First-principles data

According to PBE+D3, CaCdCl4 in C2/m has a conduction-band effective mass of 0.47 m_0.

At the DFT (PBE) level, KTlTeCl6 in F-43m (1 + 1 superlattice) shows a conduction-band effective mass of 0.45 m_0.

According to PBEsol+D3(BJ), Ga3P2As in Cm has a conduction-band effective mass of 0.16 m_0.

According to DFT-LDA, InGaAl4P2As4 in Pmm2 (periodic 2/2 multilayer) has a conduction-band effective mass of 0.10 m_0.

At the PBEsol+D3 level, AgAlSeS in I212121 (periodic 1/1 multilayer) shows a conduction-band effective mass of 0.17 m_0.

According to DFT (PBEsol), RbLaHf2O6 in Amm2 has a conduction-band effective mass of 0.65 m_0.

At the PBE+D3(BJ) level, WMoSeSTe2 in P3m1 (1 + 1 superlattice) shows a conduction-band effective mass of 0.50 m_0.

According to DFT (PBE), BaSrTi2O6 in P4/mmm (periodic 1/1 multilayer) has a conduction-band effective mass of 0.58 m_0.